Task: estimate the r2SCAN+U result for orthorhombic CaO4Ti2 (130) (space group Cmcm) (outermost layer CaO, subsurface 2 O).
Answer: calculated surface band gap 1.26 eV

Q: What does r2SCAN+rVV10 give for orthorhombic S2Sb2Se (100) (space group Pnma) (outermost layer S, subsurface SbS)?
A: The calculated surface band gap is 0.53 eV.

Q: What does r2SCAN+U give for the (100) surface of Ba3Mo2O7 (space group I4/mmm) (ending in Ba3Mo2O7 over Ba3Mo2O7)?
A: The calculated surface band gap is 0.35 eV.

Q: What does r2SCAN give for monoclinic O3RuSr (31-2) (space group C2/m) (outermost layer O3RuSr, subsurface O3RuSr)?
A: The calculated surface band gap is 0.00 eV.

Task: estimate the r2SCAN result for orthorhombic GaO6Tb3 (110) (space group Cmc2_1) (outermost layer O, subsurface Tb) (remark: 4f levels left out).
Answer: calculated surface band gap 3.93 eV

Task: estimate the r2SCAN result for triclinic Bi4O11Ta2 (101) (space group P-1) (outermost layer 2 O (out of BiO2), subsurface Bi (out of BiO2) and Bi).
Answer: calculated surface band gap 3.29 eV

Q: What does r2SCAN give for the (110) surface of rock-salt YN (space group Fm-3m) (ending in YN over YN)?
A: The calculated surface band gap is 0.26 eV.

Q: What does r2SCAN give for monoclinic Cu2S3Ti (20-1) (space group C2/m) (outermost layer S, subsurface S and Ti)?
A: The calculated surface band gap is 0.41 eV.

Task: estimate the r2SCAN result for cubic PtSbY (110) (space group F-43m) (outermost layer PtSbY, subsurface PtSbY).
Answer: calculated surface band gap 0.00 eV

Task: estimate the r2SCAN result for tetragonal ordered Mg0.5Zn0.5O (101) (space group I-42d) (outermost layer a half layer of O, subsurface Mg, O and Zn).
Answer: calculated surface band gap 2.17 eV

Task: estimate the r2SCAN result for half-Heusler IrSbTi (100) (space group F-43m) (outermost layer a half layer of Ir, subsurface TiSb).
Answer: calculated surface band gap 0.00 eV

Q: What does r2SCAN+U give for the (112) surface of InCrO4 (space group Cmcm) (ending in O over O, O, O and Cr)?
A: The calculated surface band gap is 0.45 eV.

Q: What does r2SCAN give for rhombohedral BiF6Ga (11-20) (space group R-3) (outermost layer F, subsurface 2 F)?
A: The calculated surface band gap is 5.48 eV.

Task: estimate the r2SCAN result for orthorhombic CsOH·2H2O (100) (space group Pca2_1) (outermost layer OH, subsurface H and OH).
Answer: calculated surface band gap 4.95 eV

Task: estimate the r2SCAN result for α-Ga2O3 (01-12) (space group R-3c) (outermost layer O, subsurface Ga).
Answer: calculated surface band gap 3.05 eV

Task: estimate the r2SCAN result for tetragonal AlIn2P3 (100) (space group I-4m2) (outermost layer AlIn2P3, subsurface AlIn2P3).
Answer: calculated surface band gap 1.43 eV